When SrTi2B2O7 [R32] (-1.5% uniaxial strain along [11-20]) is calculated with GGA-PBEsol, the V/N is 15.6 A^3/atom. We ran r²SCAN on Ta2ZrMoC2 [P3m1] and found that its V/N is 14.1 A^3/atom.